compound  space group  case  functional  remark  result  experimental value
zincblende BiGa  -  +1% uniaxial strain along [110], other dimensions held  PBEsol+SOC  -  density of states within about 0.2 eV of the Fermi level 0.126 states/eV per atom; energy relative to the unstrained cell 0.636 meV/atom; uniaxial stress, positive in tension 0.651 GPa  -
hexagonal TaNbC2 (tantalum niobium carbide)  P-6m2  at 5 GPa, started as P-6m2  PBE  -  density of states within about 0.2 eV of the Fermi level 0.440 states/eV per atom; mean Fermi velocity 6.005 10⁵ m/s  -
monoclinic Sb2RuAlO6  C2/m  -  LDA  -  density of states within about 0.2 eV of the Fermi level 0.391 states/eV per atom; largest spin moment on one atom 0.001 μB  -
monoclinic Mn2Cu3 intermetallic  C2/m  +3% biaxial strain in the (001) plane  PW91  -  density of states within about 0.2 eV of the Fermi level 0.697 states/eV per atom; spin polarisation near the Fermi level -25.58 %; largest spin moment on one atom 3.035 μB  -
rhombohedral Fe2Pt2SnSb (iron platinum tin antimonide)  R3m  -  PBEsol  -  density of states within about 0.2 eV of the Fermi level 1.294 states/eV per atom; spin polarisation near the Fermi level -70.28 %; largest spin moment on one atom 3.050 μB  -
NiCuAl2  P2/m  +1% biaxial strain in the (001) plane  r²SCAN  -  density of states within about 0.2 eV of the Fermi level 0.346 states/eV per atom; mean Fermi velocity 7.007 10⁵ m/s  -
orthorhombic WRuO4 (tungsten ruthenium oxide)  Cmmm  -  PBE  -  density of states within about 0.2 eV of the Fermi level 0.477 states/eV per atom  -
V2CoNiSi2  R3m  -  PBE  -  density of states within about 0.2 eV of the Fermi level 0.961 states/eV per atom; spin polarisation near the Fermi level 50.20 %; largest spin moment on one atom 0.406 μB  -
trigonal Zr3Ti3C4 (zirconium titanium carbide)  P3m1  -  r²SCAN  doubtful  density of states within about 0.2 eV of the Fermi level 0.237 states/eV per atom  -
NbSbCl  P3m1  -  PBE+D3(BJ)  -  density of states within about 0.2 eV of the Fermi level 0.537 states/eV per atom; mean Fermi velocity 4.195 10⁵ m/s  -
hexagonal CrN (chromium nitride)  P-6m2  -2.4% biaxial strain in the (11-20) plane  PBE  -  density of states within about 0.2 eV of the Fermi level 0.713 states/eV per atom; mean Fermi velocity 3.331 10⁵ m/s; energy relative to the unstrained cell 27.61 meV/atom; mean in-plane stress, positive in tension -22.76 GPa  -
trigonal Mo2NbS3Se3  P3m1  +0.75% biaxial strain in the (0001) plane  GFN1-xTB (tight binding)  doubtful: it relaxed to a cell whose proportions differ from the given one's by over 8%  density of states within about 0.2 eV of the Fermi level 0.571 states/eV per atom; energy relative to the unstrained cell 1.068 meV/atom; mean in-plane stress, positive in tension 1.161 GPa  -
W3GeSi5  Fmm2  -3% uniaxial strain along [001], other dimensions held  PBE  doubtful  density of states within about 0.2 eV of the Fermi level 0.086 states/eV per atom  -
cubic HfCoSi (hafnium cobalt silicide)  F-43m  -  revPBE  -  density of states within about 0.2 eV of the Fermi level 1.335 states/eV per atom; mean Fermi velocity 1.854 10⁵ m/s; spin polarisation near the Fermi level -27.96 %; largest spin moment on one atom 0.451 μB  -
hexagonal NiSe  P63/mmc  -  SCAN  -  density of states within about 0.2 eV of the Fermi level 0.632 states/eV per atom  -
PdNiGeSi  Pmn21  -  PBEsol  -  density of states within about 0.2 eV of the Fermi level 0.258 states/eV per atom  -
orthorhombic TaNbS5 (tantalum niobium sulfide)  Amm2  at 6 GPa  PBE  -  density of states within about 0.2 eV of the Fermi level 0.563 states/eV per atom  -
cubic perovskite MnLaO3  -  at 12 GPa  vdW-DF-cx  -  density of states within about 0.2 eV of the Fermi level 0.246 states/eV per atom; spin polarisation near the Fermi level -27.71 %; largest spin moment on one atom 2.976 μB  MnLaO3 (orthorhombic, Pnma) at ambient pressure: ordered moment 3.87 μB (for Mn)
TiVO4 (titanium vanadium oxide)  -  two-dimensional crystal, +1.5% uniaxial strain in its plane, at right angles to a shortest lattice vector  PBE  -  density of states within about 0.2 eV of the Fermi level 0.535 states/eV per atom; spin polarisation near the Fermi level 100 %; largest spin moment on one atom 0.978 μB; energy relative to the unstrained cell 1.713 meV/atom; uniaxial stress, positive in tension 1.823 N/m  -
beta-MoGe2  I4/mmm  +1% biaxial strain in the (001) plane, other dimensions held  PBE  -  density of states within about 0.2 eV of the Fermi level 0.251 states/eV per atom; mean Fermi velocity 3.760 10⁵ m/s; energy relative to the unstrained cell 3.595 meV/atom; mean in-plane stress, positive in tension 3.848 GPa  -
cubic CeC (cerium carbide)  Fm-3m  on the lattice of CeN  PBE+D3  -  density of states within about 0.2 eV of the Fermi level 0.868 states/eV per atom  -
CuSn3O4  P4mm  at 1.5 GPa  r2SCAN+rVV10  -  density of states within about 0.2 eV of the Fermi level 0.197 states/eV per atom  -
monoclinic AgCu5Sn2 intermetallic  Pm  -  LDA (VWN)  -  density of states within about 0.2 eV of the Fermi level 0.264 states/eV per atom  -
hexagonal Zr3Fe4Sb2 (zirconium iron antimonide)  P-62m  -  PBE  doubtful: the average over energy may be far from the value at the Fermi level itself, and can even change the other way  density of states within about 0.2 eV of the Fermi level 0.812 states/eV per atom  -
Nb3Co3Ge2Si  P-62m  -  r²SCAN  -  density of states within about 0.2 eV of the Fermi level 0.647 states/eV per atom; spin polarisation near the Fermi level 13.10 %; largest spin moment on one atom 0.761 μB  -
rhombohedral Ta3Nb3Ge2 (tantalum niobium germanide)  R32  -  PBEsol  -  density of states within about 0.2 eV of the Fermi level 1.216 states/eV per atom  -
tetragonal CuSnO2 (copper tin oxide)  P4mm  -1.2% biaxial strain in the (001) plane  r2SCAN+D3(BJ)  doubtful  density of states within about 0.2 eV of the Fermi level 0.223 states/eV per atom  -
cubic Mo6NiRh intermetallic  Pm-3  +2% biaxial strain in the (110) plane  LDA  -  density of states within about 0.2 eV of the Fermi level 1.281 states/eV per atom  -
NaIn  R-3m  -  MS2  -  density of states within about 0.2 eV of the Fermi level 0.456 states/eV per atom; mean Fermi velocity 9.163 10⁵ m/s  -
tetragonal Fe2BaPAs  I4mm  +3% biaxial strain in the (110) plane, other dimensions held  SCAN  -  density of states within about 0.2 eV of the Fermi level 0.558 states/eV per atom; energy relative to the unstrained cell 20.73 meV/atom; mean in-plane stress, positive in tension 5.763 GPa  -
CuAu I  -  -1% biaxial strain in the (001) plane  PBEsol  -  density of states within about 0.2 eV of the Fermi level 0.260 states/eV per atom; mean in-plane stress, positive in tension -1.697 GPa  -
trigonal FeNiTe2 (iron nickel telluride)  P-3m1  -2.4% biaxial strain in the (11-20) plane  PBE  -  density of states within about 0.2 eV of the Fermi level 0.900 states/eV per atom; mean Fermi velocity 3.149 10⁵ m/s; energy relative to the unstrained cell 12.60 meV/atom; mean in-plane stress, positive in tension -4.721 GPa  -